DFT results

Lu3Y4Pd4 (space group P4/mbm)
functional: DFT (r2SCAN)
calculated energy gap: 0.00 eV